Ni2Pd3Cu in #123 by r2SCAN => mean imaginary part of the interband dielectric function from 800 to 2500 nm 40